DFT results

[the Bethe-Salpeter equation (on r²SCAN's bands)] WOSeCl6 (C2): binding energy of the lowest singlet exciton by the Bethe-Salpeter equation = 0.553 eV, height of the first bright exciton above the lowest singlet = 0.000 meV, total oscillator strength of the first bright exciton = 1.04 per nm³, height of the lowest singlet exciton above the lowest triplet = 45.1 meV
[r²SCAN, of the electrons alone] CsNaAu2Te2 (Ibam): refractive index = 2.401
[vdW-DF-cx] Ta2PbS4 (R-3m): volume = 20.2 Å³/atom
[r²SCAN] K4P3H7 (R3): density = 1.38 g/cm³, energy above competing phases = 32 meV/atom, cohesive energy = 2.45 eV/atom